DFT results

cotunnite (lead chloride) (space group Pnma), +1.5% biaxial strain in the (010) plane
functional: r²SCAN
longest distance from Cl to its first shell of neighbours: 3.177 Å

lanthanum gallium aluminum chloride (La3Ga2Al2Cl) (space group Cm), +1.6% uniaxial strain along [010]
functional: GGA-PBEsol
longest distance from Cl to its first shell of neighbours: 3.122 Å
mean transverse strain: -0.362 %

beta-ReCl4 (space group P2/c)
functional: PBE+D3(BJ)
longest distance from Cl to its first shell of neighbours: 2.464 Å

tin tetrachloride (SnCl4) (space group P2/c), +0.8% biaxial strain in the (001) plane
functional: r2SCAN+D3(BJ)
longest distance from Cl to its first shell of neighbours: 2.598 Å
strain normal to the (001) plane: -0.355 %

As2Cl2PtZr (space group P2/m), at 6 GPa
functional: r2SCAN+D3(BJ)
longest distance from Cl to its first shell of neighbours: 2.519 Å
change in volume: -9.983 %

Br5Cl3Zr2 (space group P1), -2.4% biaxial strain in the (010) plane
functional: PBE+D3(BJ)
longest distance from Cl to its first shell of neighbours: 2.673 Å
strain normal to the (010) plane: 1.069 %

ClFK2O4S2 (space group Pm), -1% uniaxial strain along [100]
functional: GGA-PBEsol
longest distance from Cl to its first shell of neighbours: 2.564 Å
mean transverse strain: 0.292 %

CuGaAsCl (space group Cc), +0.75% uniaxial strain along [010]
functional: GGA-PBE
longest distance from Cl to its first shell of neighbours: 2.616 Å
mean transverse strain: -0.252 %

In4N3Cl3 (space group Cm), +1% biaxial strain in the (001) plane
functional: GGA-PBEsol
longest distance from Cl to its first shell of neighbours: 2.807 Å
strain normal to the (001) plane: -1.218 %

H3TeCCl3 (space group P21/c), -1% uniaxial strain along [010]
functional: r2SCAN+D3(BJ)
longest distance from Cl to its first shell of neighbours: 2.995 Å
mean transverse strain: 0.344 %

Bi4BrCl3O4 (space group Amm2)
functional: PBE+D3(BJ)
longest distance from Cl to its first shell of neighbours: 3.916 Å

Au2ClI5Rb2 (space group Cm), -1% biaxial strain in the (100) plane
functional: r²SCAN
longest distance from Cl to its first shell of neighbours: 2.337 Å
strain normal to the (100) plane: 0.489 %